Calculated properties

amorphous HfO2 with 6.7 F per nm², surface F atom (bonded to 2 Hf; 1.6 Å below the surface's top heavy atom; one of 7 alike) by r2SCAN+rVV10 (remark: one small patch, and a learned potential made the glass; the surface is metastable, as it has a lower form) => shortest F–Hf bond 2.09 angstrom, F-Hf bond length (max) 2.16 angstrom